Calculated properties

Crystal & Symmetry & Case & Functional & Remark & Result & measured \\
\hline
Pt5Ni3Ge2Si6 & Pm & - & r2SCAN & - & DOS near EF (about ±0.4 eV) 0.253 states/eV per atom & - \\
V₄GaS₈ & F4̄3m & uniaxial ε_[001] = +2.4%, ε⊥ = 0 & PBE & doubtful: the average over energy may be far from the value at the Fermi level itself, and can even change the other way & DOS near EF (about ±0.4 eV) 0.408 states/eV per atom; electron spin polarization in an energy window around EF -29.53 % & - \\
SnSi₂ & C2/m & in the GeSi₂ lattice & AM05 & - & DOS near EF (about ±0.4 eV) 0.131 states/eV per atom & - \\
Ba₃Ru₂O₇ & I4/mmm & - & PBEsol & - & DOS near EF (about ±0.4 eV) 0.490 states/eV per atom; electron spin polarization in an energy window around EF -15.85 % & - \\
cubic spinel Mn₃O₄ & - & - & PBEsol & - & DOS near EF (about ±0.4 eV) 0.670 states/eV per atom; electron spin polarization in an energy window around EF 61.42 %; max. atomic spin moment ms 3.972 μ_B & Mn3O4 (hausmannite, I41/amd): ordered moment = 3.25 μB (for Mn, 4.7 K, octahedral B' site) \\
Fe5Si3 & P63/mcm & -3.6% biaxial strain in the (0001) plane, other dimensions held & PBEsol & - & DOS near EF (about ±0.4 eV) 0.877 states/eV per atom; electron spin polarization in an energy window around EF -16.60 %; max. atomic spin moment ms 1.442 μ_B; ΔE vs. the undeformed cell 51.66 meV per atom; mean in-plane stress (negative in compression) -22.67 GPa & unstrained Fe5Si3 (D8_8 (Mn5Si3 type), P63/mcm): ordered moment = 1.05 μB (for Fe, 0 K, 4d site) \\
Hf₅As₅O₂ & C2/m & - & r2SCAN & - & DOS near EF (about ±0.4 eV) 0.372 states/eV per atom & - \\
AlWN₂ & P6̄m2 & - & rSCAN & - & DOS near EF (about ±0.4 eV) 0.346 states/eV per atom & - \\
MoCrSb4 & P2 & -3% biaxial strain in the (010) plane, other dimensions held & PBE & - & DOS near EF (about ±0.4 eV) 0.687 states/eV per atom; max. atomic spin moment ms 2.504 μ_B; ΔE vs. the undeformed cell 31.17 meV per atom; mean in-plane stress (negative in compression) -7.503 GPa & - \\
ZrAs2 & Pnma & +6.75% shear strain between [100] and [010] & PBE & - & DOS near EF (about ±0.4 eV) 0.223 states/eV per atom; ΔE vs. the undeformed cell 27.41 meV per atom; shear stress 6.401 GPa & - \\
Hf₂ZrTaO₈ & Pmm2 & under biaxial strain of +1% in the (001) plane & revTPSS & doubtful & DOS near EF (about ±0.4 eV) 0.281 states/eV per atom & - \\
Hf6AlSiC4 & P-6m2 & - & WC & - & DOS near EF (about ±0.4 eV) 0.260 states/eV per atom & - \\
CoNi₃Si₈ & Pmmm & +3.6% [001] uniaxial strain & PBEsol & doubtful: the k-mesh, or the interpolation on it, may be too coarse & DOS near EF (about ±0.4 eV) 0.208 states/eV per atom & - \\
HfNbZrTiO₈ & I4̄ & under biaxial strain of +1.2% in the (001) plane & PBE & doubtful & DOS near EF (about ±0.4 eV) 0.343 states/eV per atom; electron spin polarization in an energy window around EF 30.16 %; ΔE vs. the undeformed cell 4.166 meV per atom & - \\
V₄Ni₄SnSi₃ & P4̄3m & -2.4% [111] uniaxial strain & PBE & doubtful & DOS near EF (about ±0.4 eV) 0.919 states/eV per atom; electron spin polarization in an energy window around EF 72.43 % & - \\
ScTaMn₄ & P6̄m2 & under biaxial strain of +0.8% in the (0001) plane & PBE & - & DOS near EF (about ±0.4 eV) 1.288 states/eV per atom & - \\